DFT results

Task: estimate the SevenNet-0 (machine-learned potential) result for the indium telluride InTe (space group Fm-3m, cubic) (+1% biaxial strain parallel to (001)).
Answer: elastic strain energy 1.243 meV/atom and average in-plane stress (σxx + σyy)/2 (tensile > 0) 0.634 GPa

Q: What does PBE+D3(BJ) give for the hafnium platinum sulfide HfPtS4 (space group P2/m, monoclinic) (+1.6% biaxial strain parallel to (100))?
A: The longest Pt–X distance (X = first-shell neighbor) is 2.441 Å and the εzz (z normal to the (100) plane) is -1.410 %.

Q: What does DFT-PBEsol give for BaGa2 intermetallic (space group P4/nmm, tetragonal) (remark: without LO-TO splitting)?
A: The highest-frequency Γ mode without LO–TO splitting is 173 cm⁻¹.

Task: estimate the DFT-PBEsol result for V2WNb2C5 (space group R-3m) (+1% biaxial strain in the (0001) plane).
Answer: density of states N(E) averaged over approximately EF ± 0.2 eV 0.515 states/eV per atom, elastic strain energy 3.301 meV/atom and average in-plane stress (σxx + σyy)/2 (tensile > 0) 5.500 GPa

Q: What does DFT-PBEsol give for Ru7Co intermetallic (space group Amm2, orthorhombic) (-0.5% uniaxial deformation along [001])?
A: The longest Ru–X distance (X = first-shell neighbor) is 2.694 Å and the average Poisson strain is 0.127 %.

Q: What does DFT (r2SCAN) give for Au3Sn intermetallic (space group Fm-3m, cubic)?
A: The enthalpy of formation is 0.03 eV atom⁻¹.

Q: What does revPBE+D3(BJ) give for Al2AsSb (space group R3m, rhombohedral)?
A: The computed band gap Eg is 0.61 eV.

Q: What does HSEsol give for RbFeCl3 (space group P63/mmc) (-1% biaxial strain in the (0001) plane)?
A: The computed band gap Eg is 2.87 eV.